Simulation summary

Within RPBE//rev-vdW-DF2, the reaction HI* → H* + I* on Si-terminated PtSi(011) (axes b < a < c) precovered with 6.3 I per nm² (1.58 nm² cell) (remark: the surface itself rearranges; the clean surface's value is doubtful) is found to have a change in apparent activation energy relative to the clean surface, both measured from the gas phase of 1.55 eV.

An O atom (bonded to 2 In and 1 Zn; 3.11 Å from the defect) at an O vacancy holding one H (charge +1; as H on metal; the missing O was bonded to 1 In and 2 Zn; nearest metals Zn at 1.8 Å, In at 2.0 Å, Zn at 2.6 Å, Zn at 3.4 Å and Zn at 3.4 Å) in amorphous 2:1:3 indium-gallium-zinc oxide was studied in r²SCAN (remark: not checked against measurements; a learned potential made the glass; without the cell's charged background, about 0.2 eV higher per unit of positive charge; with the core hole its sign may differ), where its initial-state O 1s binding energy relative to the average for oxygen in the defect-free film equals -0.53 eV and its initial-state oxygen 1s core-electron binding energy minus that of the same atom without the defect equals 0.23 eV.

Within r²SCAN-D4/SMD//B3LYP-D4, the aqueous cleavage of the Si-O bond of Si(OSiH3)(CH3)2-OSiH3 (a cluster model of a low-k organosilicate) by HF with H3PO4 (3 further explicit waters, etchant at 1 mol/L, its parts already together, associative path) (remark: this method missed its lab check; the change with temperature is unreliable) is found to have a lg(k/s⁻¹) per bond from Eyring theory at 80 °C and c(preassociated etchant) = 1 mol/L of -1.0 and a lg(k/s⁻¹) per bond from Eyring theory at 160 °C and c(preassociated etchant) = 1 mol/L of -0.4.

near-interfacial O_i defect in an a-Al<sub>2</sub>O<sub>3</sub>/a-InGa<sub>3</sub>Zn<sub>2</sub>O<sub>8</sub> stack (5.8 Å into the amorphous InGa3Zn2O8 from interface 1, bonded to 1 O at charge +2, bonded to 1 Ga + 2 In + 1 Zn at charge -2) was studied in HSE06 (remark: one site in one model), where its net magnetic moment (spin only) in charge state +2 equals 2 Bohr magnetons, its nearest-neighbor distance of the O atom, to O, charge state +2 equals 1.198 Å, its IAO atomic charge of O for the defect in charge state +2 equals 0.08 e and its maximum Hirshfeld spin moment on a single atom (O), charge state +2 equals 0.99 Bohr magnetons.

Within optB88-vdW//rev-vdW-DF2, the reaction Ir(EtCp)(chd)* → Ir(cyclo[CH2CHCHCHCHCH])(EtCp)* + H* on Ir(111) precovered with 3.7 NH per nm² (1.61 nm² cell, chd: 1,3-cyclohexadiene) (remark: the same calculation in rev-vdW-DF2 missed its lab check on clean surfaces' barriers; the layer has a lower arrangement that the search missed; the search may have missed a lower arrangement of the layer) is found to have a forward activation barrier from the adsorbed reactant of 1.03 eV.

Within PBE0-D3(BJ)/SMD//B3LYP-D4 with 12 explicit outer waters, the aqueous equilibrium [Zn(C10H13N2O8)]⁻ ⇌ [Zn(C10H12N2O8)]²⁻ + H⁺ (ligand, in any protonation state: ethylenediaminetetraacetate) (remark: the same calculation in ωB97M-V/SMD missed its lab check; the method's mean absolute error on like measurements is 2.2 log units) is found to have a pK_a at 25 °C of 4.7.

A Zn atom (bonded to 3 O; to 4 O without the defect; 2.26 Å from the defect) at an O vacancy (charge +2; the missing O was bonded to 4 Zn; nearest metals Zn at 2.3 Å, Zn at 2.4 Å, Zn at 2.4 Å, Zn at 3.3 Å and Zn at 3.4 Å) in amorphous InGaZnO4 was studied in HSE06 on r²SCAN geometries (remark: such values missed their lab check; a learned potential made the glass), where its ⁶⁷Zn C_Q equals 47.7 MHz.

3C-SiC (F-43m) with O on 1.56% of the Si sites (7.6×10²⁰ cm⁻³) (periodic array of neutral dopants, at the undoped r2SCAN lattice, site symmetry mm2, no spin-orbit coupling) was studied in r²SCAN (remark: not checked against measurements; one dopant per cell can't show mixed charge states), where its free-carrier-to-dopant ratio n<sub>free</sub>/N<sub>dop</sub> (carriers in host bands) equals 0.00.

An ordered monolayer of the alcohol C18H38O (R-OH → RO* + ½ H2, R = octadecyl) on unmodified aluminum (111) (3.63 molecules per nm², 1 per cell) was studied in rev-vdW-DF2, where its N<sub>gauche</sub> in the tails equals 0 per cell, its mean molecule–substrate bond count equals 2 per molecule and its average O(molecule)–Al(surface) bond distance equals 1.94 Å.

Within rev-vdW-DF2, an ordered monolayer of the carboxylic acid C19H38O2 (R-COOH → RCOO* + ½ H2, R = octadecyl) on unmodified niobium (110) (4.34 molecules per nm², 1 per cell) (remark: not checked against measurements; a carboxylate has bent over, and binds through its carbon too) is found to have an energy of reaction per attached molecule starting from the unfunctionalised substrate and the gas (negative if downhill) of -4.57 eV and a SAM formation energy per area vs the unfunctionalized surface and gas-phase precursor (favorable when negative) of -19.9 eV/nm².

A pair made of the hydrogen interstitial and a hafnium-on-aluminum substitution (H<sub>i</sub>–Hf<sub>Al</sub>) in θ-Al<sub>2</sub>O<sub>3</sub> (charge +1, spin 1/2, on the Al site with 6 O at a mean 1.93 Å, about Cs symmetry, nucleus: Al with 6 O at 1.88 to 2.00 Å, 4.75 Å from the atom with the most spin) was studied in r²SCAN on HSE06 geometries (remark: this charge is never the stable one), where its e²qQ/h of ²⁷Al equals 3.38 MHz and its atomic spin population (Voronoi partitioning) equals 0.006 electrons.

The reaction Ge* + 2 BCl3(g) → [2 B in Ge's place, with 2 Cl adsorbed]* + GeCl4(g) at a top Ge atom (originally bonded to 5 O) on bare rutile GeO2(110) (1.43 nm² cell) was studied in r²SCAN+rVV10 (remark: not checked against measurements; sensitive to the slab's thickness), where its energy change of the conversion reaction equals -2.78 eV.